| compound | symmetry | system | functional | remark | result |
|---|---|---|---|---|---|
| an extra Ar atom in amorphous Ta2N | - | in one cell, at the most stable site, with nearby atoms Ta 2.65, Ta 2.84, N 2.88, N 2.89, Ta 2.93, N 3.02, Ta 3.10, Ta 3.13, Ta 3.23 Å away, without zero-point energy | r2SCAN | not checked against measurements; a site's energy may be too low, if the glass itself settled; a most stable site has a host atom moved to another place, and a lower one may have been missed; a learned potential made the glass | solution energy at the most stable site (per atom, from Ar gas) 2.79 eV |
| 4H-SiC | P63mc | P on C's site next to interstitial C, on the hexagonal site of C, net spin 1 μB at charge 0 and 0 μB at charge -1 | DD-r²SCAN | such values missed their lab check | vertical emission energy if radiative (electron capture at charge 0) 0.62 eV; vertical photoionization energy (electron release from charge -1) 1.47 eV; vertical emission energy if radiative (hole capture at charge -1) 2.03 eV; vertical photoionization energy (hole release from charge 0) 2.88 eV |
| amorphous In-Zn-O with In:Zn = 2:1 | - | O atom (bonded to 3 In at 2.02 to 2.12 Å), quenched, defect-free, sample ID 5 | LAK on r²SCAN geometries | such values missed their lab check; a learned potential made the glass | quadrupole coupling C_Q of ¹⁷O 4.35 MHz |
| o-HfO2 | Pca21 | N–Ta defect pair (N_O–Ta_Hf), charge +2, at a 3-fold site of O, C1 symmetry, local vibrational mode: the only one | r2SCAN | its lab check passed, but had no case like this; may lie within the host's longitudinal optical band | harmonic wavenumber 814 cm-1; harmonic wavenumber (¹⁵N in place of ¹⁴N at the defect's N) 803 cm-1; harmonic wavenumber (¹⁸O in place of ¹⁶O at an O 1.55 Å from the defect's N) 800 cm-1 |
| Ga-N bond breaking by HF(aq) in GaN modeled as a GaCl2(H2O)-NHGa(OH)2(H2O) cluster | - | 3 additional explicit waters, etchant concentration 1 mol/L, via initial coordination of the entering group to the metal | ωB97M-V/C-PCM//B3LYP-D4 | this method missed its lab check; includes the metal's uptake of water; the metal may hold too few waters; forms with a further bridge, which can be much lower, were left out | Gibbs energy of the reactant complex relative to the separated reactants (25 °C) -4.0 kJ/mol; Gibbs energy of the first transition state relative to the separated reactants (Ga-F forms, 25 °C) 18.7 kJ/mol; Gibbs energy of the intermediate relative to the separated reactants (with the bond whole and a new group other than water on the metal, 25 °C) -17.8 kJ/mol; Gibbs energy of the second transition state relative to the separated reactants (Ga-N breaks, 25 °C) 24.9 kJ/mol; Gibbs energy of the product complex relative to the separated reactants (25 °C) -42.6 kJ/mol |
| chlorinated (0001) surface of α-Al2O3 bearing 5.1 terminal chlorine atoms and 5.1 bridging OH groups per square nanometer | - | etch step *AlCl + HCl(g) → *AlCl-Cl + H (on 1 O) (HCl splitting its H-Cl bond), in-plane cell area of 1.37 nm² | HSE06-D3(BJ)//r²SCAN+rVV10 | - | calculated gap of the thin slab with its surface states (before the step) 6.88 eV; highest occupied level of the slab (before the step, relative to vacuum) -9.46 eV; lowest unoccupied level of the slab (before the step, relative to vacuum) -2.58 eV; calculated gap of the thin slab with its surface states (at the transition state) 6.50 eV; calculated gap of the thin slab with its surface states (with the products adsorbed) 6.35 eV |
| MgO | - | Rh incorporated on the Mg sublattice (Rh_Mg), charge +2, spin 1/2, about D4h symmetry, nucleus: O with 6 Mg at 2.05 to 2.13 Å, 4.68 Å from the atom with the most spin, mean of 8 alike | PBEsol on HSE06 geometries | - | isotropic ¹⁷O hyperfine coupling a -0.22 MHz; axial ¹⁷O hyperfine coupling b (A∥ = a + 2b) -0.62 MHz; quadrupole coupling eQVzz/h of ¹⁷O -0.33 MHz; net spin on the atom (in its Voronoi cell) 0.003 electrons |
| aqueous conversion of [Zr(C9H6NO)(OH)3(H2O)] (distorted octahedral, singlet, ligand bound by 1 phenolic O and 1 ring N) to [Zr(C9H7NO)(OH)4(H2O)] (octahedral, singlet, ligand bound by 1 phenolic O, protonated at ring N) | - | balanced by liquid water; ligand, in any protonation state: 8-hydroxyquinolinate | r²SCAN-D4/SMD//B3LYP-D4 with no outer waters | not checked against measurements | standard Gibbs energy change at 25 °C 21.6 kJ/mol |